Simulation summary

V2CuAl(100) slab (P2_1/m), outermost layer VCu, subsurface VAl and, on the other side, outermost layer VAl, subsurface VCu / r²SCAN / mean surface energy 2.20 J/m² / mean tensile surface stress averaged over directions 1.7 N/m
Li3Sr3Ni4N4 (Immm), (001) surface, ending in Sr over LiNi2N2 / r²SCAN / work function 2.50 eV
HoMn2Ge2(101) slab (I4/mmm), outermost layer Ge, subsurface Mn / r²SCAN / outer atoms move out from slab middle (Ge) -0.04 Å
aluminum tantalate (AlTaO4) (Pbcn), substitutional F impurity at the O site, crystallographic site 8d, x/a = 0.23, y/b = 0.19, z/c = 0.08 / r2SCAN with HSE06 band edges (remark: further charges may be stable) / emission width at 300 K (hole capture at charge 0) 0.69 eV
ZnTaO3(102) slab (P-1), outermost layer O, subsurface O and Zn, from the bulk band edges / r²SCAN / electron affinity 3.73 eV
C30H26Cu3N4O10(11-1) slab (P-1), outermost layer H (out of C2H2), subsurface COH3 (out of C2O3H4), H, CO2H (out of C2O3H4), 2 C, O, CuH, H, C2H (out of C2H2) and C3NH / r2SCAN+rVV10 / calculated gap at face 0.79 eV
CdInPSe (R3m), small electron polaron / r2SCAN+rVV10 (remark: no self-trapped carrier was found) / trapping energy 0.00 eV
praseodymium oxytelluride (Pr2O2Te) (I4/mmm), (001) facet, outermost layer a half layer of Te, subsurface Pr, from the bulk band edges / r²SCAN (remark: 4f levels left out) / electron affinity 4.12 eV
BaCa(CO3)2 (P21/m) / r2SCAN with HSE06 band edges (remark: only lower bounds) / p type limit above valence band 0.45 eV / n type limit below conduction band 2.19 eV
tetragonal tantalum(110) slab (P-42_1m), outermost layer 2 Ta, subsurface 2 Ta and 4 Ta / r²SCAN / work function 4.20 eV; vs experiment: Ta (Im-3m): work function 4.8 eV (single crystal, (110) face, linear temperature fit extrapolated to 0 K, thermionic emission)
alpha-Sr2VO4, O vacancy migration, ion charge: -2, path: the easiest / r2SCAN+U on a learned potential's paths / migration barrier 0.47 eV
TiSn2O6(101) slab (P4_2/mnm), outermost layer a half layer of Ti, subsurface O, from the bulk band edges / r²SCAN / electron affinity 5.30 eV
AgMgSn2Te4(001) slab (P2/m), outermost layer a half layer of AgSn, subsurface Te / r2SCAN+rVV10 / surface energy 0.50 J/m2
gallium nitride (GaN), H interstitial neighboring a substitutional Mg impurity at the Ga site / HSE / binding energy (positive if they attract) (Mg_Ga(-1) + H_i(+1) → Mg_Ga–H_i(0)) 1.02 eV
ZrRuAs (P-62m), neutral Zr vacancy, Zr-rich / r²SCAN / unrelaxed formation energy 3.00 eV / change of net moment 0.0 μB
BiScTe3 (R3m), Bi vacancy / HSE / transition level above valence band (0/-1) 0.00 eV / transition level below conduction band (0/-1) 1.29 eV / transition level above valence band (-1/-2) 0.03 eV / transition level below conduction band (-1/-2) 1.26 eV / transition level above valence band (-2/-3) 0.07 eV / transition level below conduction band (-2/-3) 1.22 eV